First-principles data

Crystal & Space group & Theory & Result \\
\hline
Föppl-structure dilithium peroxide & - & the study of doping limits (r2SCAN, against HSE06's band edges) & n-type doping limit below the CBM 2.24 eV; Fermi-level limit for hole doping, measured upward from the top of the valence band -0.69 eV \\
MgP2 & Pna2_1 & the study of doping limits (r2SCAN, against HSE06's band edges) & n-type doping limit below the CBM -0.28 eV; Fermi-level limit for hole doping, measured upward from the top of the valence band -0.07 eV; min(n-type doping limit below CBM, p-type doping limit above VBM) -0.28 eV \\
ordered MoTe1.5Se0.5 & R3m & the study of doping limits (r2SCAN+rVV10, against HSE06's band edges) & n-type doping limit below the CBM -1.67 eV \\
hexaindium heptasulfide & P2_1/m & the study of doping limits (r2SCAN, against HSE06's band edges) & n-type doping limit below the CBM 0.60 eV \\
ordered WSe1.5S0.5 & Cmce & the study of doping limits (r2SCAN+rVV10, against HSE06's band edges) & n-type doping limit below the CBM -0.99 eV \\
MoSi2N4 & P63/mmc & the study of doping limits (r2SCAN+rVV10, against HSE06's band edges) & n-type doping limit below the CBM 0.07 eV; Fermi-level limit for hole doping, measured upward from the top of the valence band -0.57 eV; higher of the two doping limits, each measured into the gap from its band edge 0.07 eV \\
BiTa3O9 & P2_1/m & the study of doping limits (r2SCAN, against HSE06's band edges) & n-type doping limit below the CBM 1.24 eV; Fermi-level limit for hole doping, measured upward from the top of the valence band 1.73 eV \\
BiAsSe3 & P21/c & the study of doping limits (r2SCAN+rVV10, against HSE06's band edges) & n-type doping limit below the CBM 0.27 eV \\
HgZn2O3 & Fdd2 & the study of doping limits (r2SCAN, against HSE06's band edges) & n-type doping limit below the CBM -1.32 eV; Fermi-level limit for hole doping, measured upward from the top of the valence band 0.61 eV \\
B25C6N25 & Pm & the study of doping limits (r2SCAN+rVV10, against HSE06's band edges) & n-type doping limit below the CBM -2.20 eV; Fermi-level limit for hole doping, measured upward from the top of the valence band -2.99 eV; higher of the two doping limits, each measured into the gap from its band edge -2.20 eV \\
SmBS3 & Pna21 & the study of doping limits (r2SCAN, against HSE06's band edges) & n-type doping limit below the CBM 0.94 eV; Fermi-level limit for hole doping, measured upward from the top of the valence band 0.47 eV; higher of the two doping limits, each measured into the gap from its band edge 0.94 eV \\
LiBaSb & P6_3/mmc & the study of doping limits (r2SCAN+rVV10, against HSE06's band edges) & n-type doping limit below the CBM -0.49 eV \\
SrZnPF & P4/nmm & the study of doping limits (r2SCAN+rVV10, against HSE06's band edges) & n-type doping limit below the CBM 0.18 eV \\
LuRhO3 perovskite & - & the study of doping limits (r2SCAN, against HSE06's band edges) & n-type doping limit below the CBM 0.76 eV; Fermi-level limit for hole doping, measured upward from the top of the valence band -1.06 eV \\
La3CuSnS7 & P6_3 & the study of doping limits (r2SCAN, against HSE06's band edges) & n-type doping limit below the CBM 0.79 eV; Fermi-level limit for hole doping, measured upward from the top of the valence band 0.21 eV; min(n-type doping limit below CBM, p-type doping limit above VBM) 0.21 eV \\
Hf2GeSeS4 & R3m & the study of doping limits (r2SCAN+rVV10, against HSE06's band edges) & n-type doping limit below the CBM -0.41 eV \\